First-principles data

Ta2ScLaO8 (#8), neutral O_i center, 24-atom supercell; WC; calculated max. energy gap near EF: 3.079 eV; calculated energy gap between occupied and unoccupied states: 3.079 eV
GeSc2Se2Te2 (Imm2), (010) surface, 8.5 Å film; DFT (PBEsol); surface energy σ: 0.36 J/m²
ordered In0.5Ga0.5S (#186), free-standing 2D crystal, 1 ML; PBE+D3; calculated smallest direct gap: 2.123 eV
ordered Zr0.5Ti0.5Si(010) surface (#26), 15.4 Å thick layer; DFT (PBEsol); WF: 3.79 eV
HfZrC2 (P4/nmm), (100) surface, 8.2 Å film; DFT (PBEsol); electronic DOS in a window of about ±0.2 eV centered on the Fermi energy: 0.418 states/eV per atom
PdCo4Fe5 (#123); SevenNet-0 (machine-learned potential) (remark: doubtful: it relaxed to a cell whose proportions differ from the given one's by over 8%); C44: 72.36 GPa; Poisson's ratio νH in the Hill approximation: 0.330
In5AlPNAs3Sb (#1); DFT (PBE); heat of formation: -0.13 eV atom⁻¹
ordered Mg0.5Cd0.5, (110) slab, approximately 8 Å thick; DFT (PBEsol); electronic DOS in a window of about ±0.2 eV centered on the Fermi energy: 0.377 states/eV per atom
Zn2SSe (R3m), (11-20) surface, 3.9 Å film; PW91; ionisation energy: 5.96 eV
w-BN(10-10) surface, 8.9 Å thick layer; DFT (PBE); electron affinity χ: 2.59 eV [experimental value: BN (cubic, F-43m): electron affinity = -0.3 eV]
NbO(110) surface (#221), 7.9 Å thick layer; SevenNet-0 (machine-learned potential); surface energy σ: 1.59 J/m²
NiRu, (110) slab, parent-cubic {100} orientation, with a thickness of about 9 Å; DFT (PBEsol); electronic DOS in a window of about ±0.2 eV centered on the Fermi energy: 1.615 states/eV per atom
Mo2C (Pbcn), (001) surface, 5.2 Å film; DFT (PBEsol); electronic DOS in a window of about ±0.2 eV centered on the Fermi energy: 0.696 states/eV per atom
WNbS4 (#8), free-standing 2D crystal, 1 ML; PET-MAD-S 1.6 (machine-learned potential) (remark: doubtful: it includes the strain energy of another functional's geometry); heat of formation: -1.07 eV atom⁻¹
Sb2SSeI2 (#26), free-standing 2D crystal, 2 monolayers; PBE+D3(BJ); electron affinity χ: 4.58 eV
Al3Rh(11-20) surface (#187), 8.7 Å thick layer; DFT (PBE) (remark: doubtful: it includes the strain energy of another functional's geometry); surface energy σ: 1.36 J/m²